We ran PBEsol on zinc incorporated on the aluminum sublattice (Zn_Al) in aluminum antimonide (1 in 16) and found that its substitution energy E_sub is 0.52 eV.
When B substituting for C (site 4 of 6) in NbSi5C6 (space group P3m1) (1 in 24) is calculated with PBEsol, the substitution energy E_sub is 1.81 eV.
When Hg substituting for In (next to 1 As and 3 P) in In2Ga4P5As (space group P1) (1 in 4) is calculated with PBE (remark: doubtful: it includes the strain energy of another functional's geometry), the substitution energy E_sub is 1.29 eV.
We ran PET-OMat-S (machine-learned potential) on iron incorporated on the nickel sublattice (Fe_Ni) in cubic nickel antimony sulfide (space group P2_13, cubic) (1 in 8) and found that its substitution energy E_sub is 0.14 eV.
We ran PBEsol on arsenic incorporated on the silicon sublattice (As_Si) (next to 2 Mo, 5 Si and 3 W) in monoclinic WMoSi4 (space group P2_1/m, monoclinic) (1 in 16) and found that its substitution energy E_sub is 1.19 eV.
We ran SevenNet-0 (machine-learned potential) on carbon incorporated on the arsenic sublattice (C_As) (site 8 of 8) in monoclinic Sc3B5As8 (space group Pm, monoclinic) (1 in 16) and found that its substitution energy E_sub is 0.99 eV.
When Si substituting for As in CdGePAs (space group R3m) (1 in 7) is calculated with PBEsol, the substitution energy E_sub is 0.87 eV.
We ran PET-OMAD-S (machine-learned potential) on scandium incorporated on the strontium sublattice (Sc_Sr) (site 2 of 2) in monoclinic Sr3Ca2O5 (space group C2/m, monoclinic) (1 in 9) and found that its substitution energy E_sub is -0.88 eV.
When gallium incorporated on the cadmium sublattice (Ga_Cd) in a sheet of cadmium bromide (1 in 12) is calculated with r2SCAN, the substitution energy E_sub is 1.53 eV.
When P substituting for As in ZnSiAsBi (space group R3m) (1 in 7) is calculated with PBEsol, the substitution energy E_sub is -0.19 eV.
We ran PBEsol on tantalum incorporated on the niobium sublattice (Ta_Nb) in cubic NbRu2Al (space group Fm-3m, cubic) (1 in 8) and found that its substitution energy E_sub is -0.28 eV.
We ran PBE on In substituting for Ge (4-fold site) in Ge2Si7C3 (space group Cm) (1 in 6) and found that its substitution energy E_sub is 1.32 eV.
We ran PBE on Br substituting for S (next to 3 Mo) in WMoS2Se2 (space group P3m1) (1 in 8) (remark: doubtful: it includes the strain energy of another functional's geometry) and found that its substitution energy E_sub is 1.43 eV.
When boron incorporated on the silicon sublattice (B_Si) (next to 1 C) in trigonal CSi3 (space group P3m1, trigonal) (1 in 27) is calculated with SevenNet-0 (machine-learned potential), the substitution energy E_sub is -0.96 eV.
When P substituting for Se (site 1 of 3) in SnPtSSe3 (space group P3m1) (1 in 12) is calculated with r²SCAN+D3(BJ)-ATM (remark: doubtful: it includes the strain energy of another functional's geometry), the substitution energy E_sub is 0.82 eV.
We ran r²SCAN+D3(BJ)-ATM on boron incorporated on the carbon sublattice (B_C) (site 1 of 2) in monoclinic Si3CGe2 (space group Cm, monoclinic) (1 in 6) (remark: doubtful: it includes the strain energy of another functional's geometry) and found that its substitution energy E_sub is -0.58 eV.